Computed values

r²SCAN+rVV10 gives Cd4BeTe5 [I-4m2] a D_calc of 5.68 g cm⁻³, a signed distance to the hull of all other phases (positive above) of 39 meV per atom and a cohesive energy (E_coh) of 2.62 eV atom⁻¹.
r²SCAN+rVV10 gives ScSbS3 [P2_1/m] a D_calc of 3.76 g cm⁻³, a signed distance to the hull of all other phases (positive above) of 48 meV per atom and a cohesive energy (E_coh) of 4.47 eV atom⁻¹.
r2SCAN predicts that K2CrO3 [C2/c] has a D_calc of 3.22 g cm⁻³, a signed distance to the hull of all other phases (positive above) of 11 meV per atom and a cohesive energy (E_coh) of 4.35 eV atom⁻¹.
r2SCAN predicts that Ba2NiScPO3 [P4/nmm] has a D_calc of 5.52 g cm⁻³, a signed distance to the hull of all other phases (positive above) of -5 meV per atom, a cohesive energy (E_coh) of 5.67 eV atom⁻¹ and a density of states at the Fermi energy of 0.19 per eV per atom.
r2SCAN gives BaCaPb [Pnma] a D_calc of 5.47 g cm⁻³, a signed distance to the hull of all other phases (positive above) of -54 meV per atom and a cohesive energy (E_coh) of 3.10 eV atom⁻¹.
r²SCAN+rVV10 predicts that RbZnScTe3 [Cmcm] has a D_calc of 5.02 g cm⁻³, a signed distance to the hull of all other phases (positive above) of -12 meV per atom and a cohesive energy (E_coh) of 3.53 eV atom⁻¹.
PBEsol gives HfIrGe [Pnma] a D_calc of 15.15 g cm⁻³, a signed distance to the hull of all other phases (positive above) of -83 meV per atom and a density of states at the Fermi energy of 0.62 per eV per atom.
r2SCAN gives BaNb4O11 [P6_322] a D_calc of 5.25 g cm⁻³, a signed distance to the hull of all other phases (positive above) of 22 meV per atom and a cohesive energy (E_coh) of 6.69 eV atom⁻¹.
r2SCAN predicts that Ti2Zn2Al [P4/m] has a D_calc of 5.50 g cm⁻³, a signed distance to the hull of all other phases (positive above) of 57 meV per atom, a cohesive energy (E_coh) of 3.48 eV atom⁻¹ and a density of states at the Fermi energy of 0.44 per eV per atom.
r2SCAN gives chalcopyrite In0.5Ga0.5P [I-42d] a D_calc of 4.48 g cm⁻³, a signed distance to the hull of all other phases (positive above) of 12 meV per atom and a cohesive energy (E_coh) of 3.44 eV atom⁻¹.
r²SCAN+U gives Sr2MnSn2O8 [C2/m] a D_calc of 5.44 g cm⁻³ and a signed distance to the hull of all other phases (positive above) of 26 meV per atom.
r2SCAN predicts that calcium ferrite-type magnesium aluminate has a D_calc of 3.96 g cm⁻³, a signed distance to the hull of all other phases (positive above) of 91 meV per atom and a cohesive energy (E_coh) of 6.06 eV atom⁻¹. Experimentally, MgAl2O4 (Fd-3m) has a cohesive energy of 6.101 eV per atom. Experimentally, MgAl2O4 (spinel, Fd-3m) has a density of 3.58 g/cm³ (transparent ceramic).
r2SCAN gives Rh16TaW7O48 [Fmmm] a D_calc of 8.29 g cm⁻³, a signed distance to the hull of all other phases (positive above) of 2 meV per atom, a cohesive energy (E_coh) of 5.53 eV atom⁻¹ and a density of states at the Fermi energy of 0.23 per eV per atom.
r²SCAN+rVV10 predicts that CdSnSbP [I2_12_12_1] has a D_calc of 5.40 g cm⁻³, a signed distance to the hull of all other phases (positive above) of 45 meV per atom and a cohesive energy (E_coh) of 2.83 eV atom⁻¹.
r2SCAN predicts that VReO4 [C2/m] has a D_calc of 8.09 g cm⁻³, a signed distance to the hull of all other phases (positive above) of -17 meV per atom, a cohesive energy (E_coh) of 6.09 eV atom⁻¹ and a density of states at the Fermi energy of 0.21 per eV per atom.
r2SCAN gives GdHg3 [P6_3/mmc] a D_calc of 13.23 g cm⁻³, a signed distance to the hull of all other phases (positive above) of -34 meV per atom, a cohesive energy (E_coh) of 1.76 eV atom⁻¹ and a density of states at the Fermi energy of 0.48 per eV per atom.
r2SCAN gives YAg [Pm-3m] a D_calc of 6.86 g cm⁻³, a signed distance to the hull of all other phases (positive above) of -43 meV per atom, a cohesive energy (E_coh) of 3.82 eV atom⁻¹ and a density of states at the Fermi energy of 0.56 per eV per atom.
r2SCAN predicts that SrSc2O4 [Cmcm] has a D_calc of 4.56 g cm⁻³, a signed distance to the hull of all other phases (positive above) of 32 meV per atom and a cohesive energy (E_coh) of 6.65 eV atom⁻¹. In experiments on SrSc2O4 (Pnma), the density is 4.59 g/cm³.
r²SCAN+rVV10 predicts that Dy3NTe3 [P2_1/c] has a D_calc of 7.50 g cm⁻³ and a signed distance to the hull of all other phases (positive above) of -4 meV per atom.
r2SCAN predicts that LiAlO2 [P41212] has a D_calc of 2.63 g cm⁻³, a signed distance to the hull of all other phases (positive above) of 11 meV per atom and a cohesive energy (E_coh) of 5.67 eV atom⁻¹. Measurements on LiAlO2 (P41212) find a density of 2.55 g/cm³ (γ).
r2SCAN gives one-dimensional long-period superstructure PdCu3 [P4/mmm] a D_calc of 9.96 g cm⁻³, a signed distance to the hull of all other phases (positive above) of -14 meV per atom, a cohesive energy (E_coh) of 4.04 eV atom⁻¹ and a density of states at the Fermi energy of 0.26 per eV per atom.
r2SCAN predicts that Sc11Ge10 [I4/mmm] has a D_calc of 5.02 g cm⁻³, a signed distance to the hull of all other phases (positive above) of 17 meV per atom, a cohesive energy (E_coh) of 4.85 eV atom⁻¹ and a density of states at the Fermi energy of 0.51 per eV per atom.
r2SCAN gives kesterite-type CZTSe a D_calc of 5.64 g cm⁻³, a signed distance to the hull of all other phases (positive above) of 6 meV per atom and a cohesive energy (E_coh) of 3.30 eV atom⁻¹. Measurements on it find a density of 5.68 g/cm³ (tetragonal, experimental).
r²SCAN+rVV10 gives PbZrO4 [Cmmm] a D_calc of 7.51 g cm⁻³, a signed distance to the hull of all other phases (positive above) of 46 meV per atom and a cohesive energy (E_coh) of 5.78 eV atom⁻¹.